Rh(100) surface at 750 K under an incident Rh flux of 60 ML/s by PBE barriers and bonds in kinetic Monte Carlo -> log10 of the islands per cm² 12.78, seed left bare at 1 ML 9.09 %